Simulation summary

CuZn₂GaSe₄ (space group R3m, #160), +2% biaxial strain in the (0001) plane by DFT-PBEsol -> density of states within about 0.2 eV of the Fermi level 0.225 states/eV per atom, energy relative to the unstrained cell 6.605 meV/atom, mean in-plane stress, positive in tension 2.350 GPa
Zr₂WHfSi₄ (space group Pm, #6) by DFT-r2SCAN -> density of states within about 0.2 eV of the Fermi level 0.435 states/eV per atom
NiIr (space group R3̄m, #166) by DFT-PBE -> density of states within about 0.2 eV of the Fermi level 1.508 states/eV per atom, mean Fermi velocity 3.506 10⁵ m/s
Cr₂Te₃ (chromium(III) telluride) (space group R3̄, #148) by DFT-PBE -> density of states within about 0.2 eV of the Fermi level 0.290 states/eV per atom, spin polarisation near the Fermi level 82.14 %, largest spin moment on one atom 3.173 μB [experiment: Cr2Te3 (P-31c): ordered moment = 2.1 μB (for Cr, neutron diffraction)]
FePtNi6 (space group P4/mmm) by DFT-PBEsol -> density of states within about 0.2 eV of the Fermi level 1.252 states/eV per atom, spin polarisation near the Fermi level -62.50 %, largest spin moment on one atom 2.796 μB
breithauptite (nickel antimonide) (space group P6₃/mmc, #194) by DFT-PBE -> density of states within about 0.2 eV of the Fermi level 0.549 states/eV per atom, mean Fermi velocity 5.902 10⁵ m/s
Zr6CN3 (space group R3), +2.25% uniaxial strain along [0001] by DFT (LDA) -> density of states within about 0.2 eV of the Fermi level 0.633 states/eV per atom
Ge2SbGaTe5 (space group P3m1), -3% biaxial strain in the (0001) plane by rev-vdW-DF2 -> density of states within about 0.2 eV of the Fermi level 0.360 states/eV per atom, energy relative to the unstrained cell 12.17 meV/atom, mean in-plane stress, positive in tension -2.362 GPa
InGaBi2 (space group P3m1) by WC -> density of states within about 0.2 eV of the Fermi level 0.088 states/eV per atom
Ga₃Li (space group Pm3̄m, #221), -2.4% biaxial strain in the (111) plane, other dimensions held by DFT (LDA) -> density of states within about 0.2 eV of the Fermi level 0.308 states/eV per atom, energy relative to the unstrained cell 7.607 meV/atom, mean in-plane stress, positive in tension -3.511 GPa
RuWO₅ (space group I4mm, #107) by rSCAN -> density of states within about 0.2 eV of the Fermi level 0.362 states/eV per atom, spin polarisation near the Fermi level -39.43 %, largest spin moment on one atom 0.995 μB
cubic titanium carbide by AM05 -> density of states within about 0.2 eV of the Fermi level 0.151 states/eV per atom, mean Fermi velocity 5.637 10⁵ m/s, shear modulus (Hill average) 188.6 GPa, Young's modulus (Hill average) 457.9 GPa, elastic constant C11 559.3 GPa, elastic constant C12 120.8 GPa [experiment: shear modulus = 193.1 GPa, Young's modulus = 451 GPa (fcc), C11 = 512 GPa (single crystal), C12 = 113 GPa (NaCl structure)]
BaTi3O6 (space group P4/mmm) by DFT-PBE -> density of states within about 0.2 eV of the Fermi level 0.364 states/eV per atom, spin polarisation near the Fermi level 55.83 %, largest spin moment on one atom 1.465 μB
Ni₃CuIn₂ (space group P6̄m2, #187), at 12 GPa by WC -> density of states within about 0.2 eV of the Fermi level 0.483 states/eV per atom
RhAuPb₄ (space group I422, #97), +1.6% uniaxial strain along [110], other dimensions held by DFT-r2SCAN -> density of states within about 0.2 eV of the Fermi level 0.504 states/eV per atom
HfTa₂VSi₄ (space group Pmm2, #25) by DFT-PBE -> density of states within about 0.2 eV of the Fermi level 0.480 states/eV per atom
WZrS2Te2 (space group P-6m2) by optB88-vdW -> density of states within about 0.2 eV of the Fermi level 0.602 states/eV per atom, shear modulus (Hill average) 9.19 GPa, Young's modulus (Hill average) 25.71 GPa, elastic constant C11 79.11 GPa, elastic constant C12 72.38 GPa, elastic constant C13 15.24 GPa
CuSn₃O₄ (space group P4mm, #99), +1.6% biaxial strain in the (001) plane by DFT (LDA) -> density of states within about 0.2 eV of the Fermi level 0.234 states/eV per atom
Hf₂CN (space group R3̄m, #166), +1% biaxial strain in the (0001) plane by LDA+SOC -> density of states within about 0.2 eV of the Fermi level 0.231 states/eV per atom, mean Fermi velocity 8.771 10⁵ m/s
PdAuAl4 (space group R-3m), at 7.5 GPa by DFT-PBEsol -> density of states within about 0.2 eV of the Fermi level 0.328 states/eV per atom
HfZrN2 (space group P-6m2) by DFT-PBEsol -> density of states within about 0.2 eV of the Fermi level 0.759 states/eV per atom, mean Fermi velocity 3.105 10⁵ m/s
Cu2CoSn (space group Fm-3m) by DFT-r2SCAN (remark: doubtful: the run may have ended in a false, metastable or unconverged electronic or spin state) -> density of states within about 0.2 eV of the Fermi level 0.916 states/eV per atom, mean Fermi velocity 3.061 10⁵ m/s, spin polarisation near the Fermi level -69.71 %, largest spin moment on one atom 1.505 μB
VBC (space group P6̄m2, #187) by DFT (LDA) -> density of states within about 0.2 eV of the Fermi level 0.643 states/eV per atom, mean Fermi velocity 4.431 10⁵ m/s
Cu₂ZnSnO₄ (space group P4mm, #99), at 4 GPa by LDA+U -> density of states within about 0.2 eV of the Fermi level 0.329 states/eV per atom
Mn (manganese) (space group Im3̄m, #229), at 9 GPa by DFT-PBEsol -> density of states within about 0.2 eV of the Fermi level 1.948 states/eV per atom, mean Fermi velocity 3.106 10⁵ m/s, spin polarisation near the Fermi level 28.84 %, largest spin moment on one atom 0.543 μB [experiment: Mn (α, I-43m) at ambient pressure: ordered moment = 0.48 μB (for Mn, site III2, noncollinear antiferromagnetic state, Freeman-Watson form factor, neutron diffraction)]
CoNi (space group R-3m) by DFT (LDA) -> density of states within about 0.2 eV of the Fermi level 1.078 states/eV per atom, mean Fermi velocity 3.471 10⁵ m/s, spin polarisation near the Fermi level -71.19 %, largest spin moment on one atom 1.669 μB [experiment: CoNi (Fm-3m): ordered moment = 1.8 μB (for Co, neutron diffraction)]
Ca2CuO2Br2, sheet, +1.6% biaxial strain in its plane by DFT-PBEsol -> density of states within about 0.2 eV of the Fermi level 0.134 states/eV per atom, energy relative to the unstrained cell 5.873 meV/atom, mean in-plane stress, positive in tension 2.688 N/m
Ba2TiTaO6 (space group P4/mmm), +2% biaxial strain in the (001) plane by MS2 -> density of states within about 0.2 eV of the Fermi level 0.241 states/eV per atom
CdSnO₂ (space group P4/nmm, #129), at 1.5 GPa by DFT-PBE -> density of states within about 0.2 eV of the Fermi level 0.198 states/eV per atom
BaGd (space group Pm3̄m, #221) by DFT (LDA) (remark: doubtful) -> density of states within about 0.2 eV of the Fermi level 3.436 states/eV per atom, spin polarisation near the Fermi level -48.84 %
Fe₆Ga₂C (space group P4/mmm, #123), -2.4% biaxial strain in the (100) plane by DFT (LDA) -> density of states within about 0.2 eV of the Fermi level 0.861 states/eV per atom, spin polarisation near the Fermi level -51.08 %, largest spin moment on one atom 2.188 μB
MnPtIn (space group P63/mmc) by AM05 -> density of states within about 0.2 eV of the Fermi level 0.568 states/eV per atom, spin polarisation near the Fermi level -36.49 %, largest spin moment on one atom 3.832 μB